Computed values

Within an optimally tuned hybrid with spin-orbit coupling, lanthanum oxysulphate (space group No. 15) is found to have a calculated bandgap energy of 7.64 eV. Measurements on La2O2(SO4) (C2/c) find a band gap of 5.3 eV (monoclinic).
KNa2BaH5 (space group No. 5) was studied in HSE06, where its calculated bandgap energy equals 4.00 eV.
AlWO4 (space group No. 12) (spin polarisation off) was studied in r²SCAN, where its density equals 7.69 g/cc and its E_coh per atom equals 6.53 eV atom⁻¹. Measurements on AlWO4 (C2/m) find a density of 7.69 g/cm³ (single crystal).
Within r²SCAN, the (110) surface of B2 RhGa (space group Pm-3m) is found to have a surface energy γ of 1.29 J/m2.
the B20 PtGa (201) surface was studied in r²SCAN, where its work function φ equals 4.80 eV.
Ca2La3H13 (space group No. 12) was studied in r²SCAN, where its formation energy from the elements equals -0.69 eV atom⁻¹.
cubic K2SnBr6 (space group Fm-3m) was studied in r2SCAN+rVV10, where its density equals 3.89 g/cc and its E_coh per atom equals 2.92 eV atom⁻¹. Experiment gives K2SnBr6 (phase not stated) a density of 3.783 g/cm³.
Within VASP (HSE06, coarse mesh), InAs at +2% strain is found to have a log₁₀ C_p (direct Auger) of -25.94 cm⁶/s and a lowest indirect valley (X or L) energy above the direct valley of 1.20 eV.
SiC: 4H-SiC with 2 N and 1 O added, and 1 C and 1 Si removed, in charge state −1, structure 19a631 was studied in our DFT code (PBEsol), where its ΔE vs. initial structure equals -2.64 eV.
NaLi4 (space group No. 139) was studied in LDA, where its formation energy from the elements equals 0.02 eV atom⁻¹.
Within r2SCAN+rVV10, the (310) surface of CaLa4N4H (space group I4/m) is found to have a surface energy γ of 0.89 J/m2.
the YbGa5 (101) surface (space group No. 139) was studied in r2SCAN+rVV10, where its surface energy γ equals 0.88 J/m2.
Within our DFT code (LDA), copper containing trace arsenic at 500 °C is found to have a binding energy of a vacancy to the solute of 0.463 eV, an impurity–vacancy exchange barrier of 0.533 eV, a solute relaxation volume of 4.77 Å3 and a decimal logarithm of the solute diffusion coefficient in square centimetres per second of -13.63.
kieserite (MgSO4·H2O) was studied in r²SCAN, where its density equals 2.58 g/cc, its E_hull (compound itself excluded from the hull) equals -27 meV atom⁻¹ and its E_coh per atom equals 4.41 eV atom⁻¹. Experimentally, it has a density of 2.571 g/cm³ (kieserite, specific gravity).
Within PBE, Al3Li with 2.4% Ru substituted for Li is found to have an anti-phase boundary (APB) energy on the primary slip plane of 95 mJ/m², a cross-slip plane antiphase boundary energy of 71 mJ/m², a relative change in unit-cell parameter caused by the solute of -0.624 % and a site-exchange energy of 0.70 eV.
Within r2SCAN+rVV10, Cs2BiCl4F (space group No. 123) is found to have a formation energy from the elements of -2.06 eV atom⁻¹.
Within r2SCAN, averaged at 300 K, TlSbF8 (space group Cmmm) is found to have an avg. m_h* of 4.75 m0.
Within drift-diffusion with the PBEsol/HSE06 barrier, NbN on 2.5 nm HfO2 and 0.4 nm SiO2, cap plane with 3 Sc, oxygen plane with 2 N is found to have a threshold voltage (Vt) of 0.593 V and a number of channel carriers per unit area of 1.77 10¹²/cm².
BaPt (space group No. 221) was studied in PBE, where its density equals 9.68 g/cc, its E_hull (compound itself excluded from the hull) equals 117 meV atom⁻¹, its E_coh per atom equals 4.39 eV atom⁻¹ and its Fermi-level density of states equals 0.02 per eV per atom.
the ZrIrSn (10-10) surface (space group No. 189) was studied in r²SCAN, where its work function φ equals 3.95 eV.
Si: silicon with 1 C and 2 Si added, structure 9295be was studied in our DFT code (PBEsol), where its ΔE vs. initial structure equals -2.12 eV.
USb2O6 (space group No. 12) was studied in HSE06, where its calculated lowest direct bandgap equals 2.60 eV.
the RaPtSi (0001) surface (space group No. 187) was studied in r²SCAN, where its work function φ equals 1.59 eV.
Within r²SCAN, the L21 Ni2HfGa (111) surface (spin polarisation off) is found to have a surface energy γ of 2.09 J/m2.
Within r²SCAN, lithium aluminum disulfide (space group No. 156) is found to have a formation energy from the elements of -1.32 eV atom⁻¹.
Within HSE06, thallium(I) metaborate (space group No. 36) is found to have a calculated lowest direct bandgap of 3.97 eV.
Within HSE06, ThSnI6 (space group No. 163) is found to have a calculated lowest direct bandgap of 2.64 eV.
Within r²SCAN, Cu2BeTe2 (space group No. 115) is found to have a cell volume per atom of 20.4 Å3/atom.
Within our DFT code (PBEsol), SiO2: α-quartz with 1 C, 1 Na and 1 O added, in charge state +1, structure 41f513 is found to have a ΔE vs. initial structure of -0.20 eV.
Li4ZnBeO4 (space group No. 121) was studied in r²SCAN, where its density equals 3.30 g/cc, its E_hull (compound itself excluded from the hull) equals 200 meV atom⁻¹ and its E_coh per atom equals 4.22 eV atom⁻¹.
Within r2SCAN+rVV10, Hf2Cd (space group No. 139) (spin polarisation off) is found to have a density of 12.16 g/cc, an E_coh per atom of 5.00 eV atom⁻¹ and a Fermi-level density of states of 0.78 per eV per atom.
Within r²SCAN, Al2Nb2Re2O15 (space group No. 166) is found to have a cell volume per atom of 17.4 Å3/atom.